Calculated properties

Formula, Case, Method, Remark, Result
Si(110) surface with each topmost Si atom bonded to one H atom, "etch step F2(g) → F (on the site's neighbour Si) + F (on the site's own Si), with the surface's Si-Si (the named bond) parted (the first reaction of F2 near the Si-Si chain bond of (*Si)(*SiH)2SiH), simulation box with 1.25 nm² in-plane area", r²SCAN+rVV10, "its k-points omit Γ, so the gap may be too wide", highest occupied orbital energy of the initial slab on the absolute vacuum scale -5.31 eV; vacuum-aligned LUMO level of the starting slab -3.23 eV
"H-covered Si0.5Ge0.5(100) surface (2×1, 1 H on each dimer atom)", "etch step (*GeH)(*Si)2SiH + H(g) → (*GeH)(*Si)SiH2 + *Si• (H• breaking the Si-Si back bond), at a site with one Si that starts bonded to H at 1.49, Si at 2.35, Si at 2.36 and Ge at 2.46 Å, whose 2.36 Å bond breaks, 1.22 nm² cell", r²SCAN+rVV10, "its k-points omit Γ, so the gap may be too wide; one random arrangement of the alloy", highest occupied orbital energy of the initial slab on the absolute vacuum scale -5.06 eV; vacuum-aligned LUMO level of the starting slab -3.38 eV
OH-terminated α-cristobalite SiO2(101) with 4.9 OH nm⁻² as single silanols, "reaction O-Hf(C5H5)(NMe2)2* + O → O-HfO(C5H5)(NMe2)* + NMe2 (ligand's substitution by a radical; following O-H* + HfCp(NMe2)3 → O-Hf(C5H5)(NMe2)2* + HNMe2; the grafted Hf is bonded to one O of the surface), simulation box cross-sectional area: 1.63 nm2", r²SCAN+rVV10, -, "top of the slab's occupied states referenced to vacuum before the step -5.34 eV; E_LUMO − E_vac of the slab before reaction -1.08 eV; ε_HOMO of the product slab relative to the vacuum level after removal of any volatile product -5.91 eV; E_LUMO − E_vac of the slab after reaction, with any gaseous byproduct removed -4.52 eV"